When As on Hf's site in monoclinic HfO2 in P21/c (charge 0, spin 1/2, about C1 symmetry, nucleus: O with 1 As at 1.80 Å and 2 Hf at 2.16 to 2.21 Å, 1.8 Å from the atom with the most spin) is calculated with HSE06 (remark: this charge is never the stable one), the smallest-magnitude principal value of the ¹⁷O hyperfine tensor is -26.6 MHz, the principal component of A(¹⁷O) with the second-largest magnitude is -27.2 MHz, the ¹⁷O A-tensor eigenvalue of largest magnitude is -77.9 MHz and the core-polarization contribution to the ¹⁷O isotropic hyperfine coupling constant is 13.3 MHz.

When a Cu_Al center in corundum (aluminum oxide) (charge 0, spin 1, about C3 symmetry, nucleus: O with 3 Al at 1.86 to 1.97 Å and 1 Cu at 2.00 Å, 2.0 Å from the atom with the most spin, mean of 3 alike) is calculated with HSE06, the smallest-magnitude principal value of the ¹⁷O hyperfine tensor is -11.4 MHz, the principal component of A(¹⁷O) with the second-largest magnitude is -11.5 MHz, the ¹⁷O A-tensor eigenvalue of largest magnitude is -51.9 MHz and the core-polarization contribution to the ¹⁷O isotropic hyperfine coupling constant is 10.5 MHz.

When the Sn_In–Zn_Ga center in IGZO in P2/m (Ga and Zn ordered in rows, charge +1, spin 1/2, on the In site with 6 O at a mean 2.19 Å, about Cs symmetry, nucleus: O with 1 Zn at 2.00 Å and 3 In at 2.16 to 2.17 Å, 2.89 Å from the atom with the most spin, mean of 2 alike) is calculated with HSE06, the smallest-magnitude principal value of the ¹⁷O hyperfine tensor is 1.89 MHz, the principal component of A(¹⁷O) with the second-largest magnitude is 2.07 MHz, the ¹⁷O A-tensor eigenvalue of largest magnitude is -12.9 MHz and the core-polarization contribution to the ¹⁷O isotropic hyperfine coupling constant is 4.01 MHz.

We ran HSE06 on the F_O–Sn_Si center in alpha-quartz silicon dioxide in P3221 (charge 0, spin 1/2, about C1 symmetry, nucleus: O with 2 Si at 1.62 to 1.63 Å, 2.75 Å from the atom with the most spin) and found that its smallest-magnitude principal value of the ¹⁷O hyperfine tensor is -64.9 MHz, its principal component of A(¹⁷O) with the second-largest magnitude is -65.1 MHz, its ¹⁷O A-tensor eigenvalue of largest magnitude is -93.6 MHz and its core-polarization contribution to the ¹⁷O isotropic hyperfine coupling constant is 6.51 MHz.

When a N_O center in monoclinic zirconium dioxide (charge 0, spin 1/2, on the O site with 3 Zr at a mean 2.09 Å, about C1 symmetry, nucleus: O with 3 Zr at 2.05 to 2.16 Å, 2.83 Å from the atom with the most spin) is calculated with HSE06 (remark: this charge is never the stable one), the smallest-magnitude principal value of the ¹⁷O hyperfine tensor is -2.98 MHz, the principal component of A(¹⁷O) with the second-largest magnitude is -3.27 MHz, the ¹⁷O A-tensor eigenvalue of largest magnitude is -18.1 MHz and the core-polarization contribution to the ¹⁷O isotropic hyperfine coupling constant is 4.04 MHz.